amorphous SiO2 with 4.1 OH per nm², reaction O-[C3H9Si]* + MoCl5 → O-MoCl4* + [C3H9Si]Cl at a full inhibitor layer of (dimethylamino)trimethylsilane (bound by SiMe3(NMe2) + H* → SiC3H9* + C2H7N; 2.8 per nm²), less one molecule per cell,, 1.45 nm² cell, gas at 10 Pa | transition-state theory on HSE06-D3(BJ)//r2SCAN+rVV10 (remark: not checked against measurements; an unconfirmed saddle; one patch of a glass that a learned potential made; the slab has a lower form; with estimated vibrations) | log10 of the rate constant of the reaction from the adsorbed state in s⁻¹ (400 °C) -2.2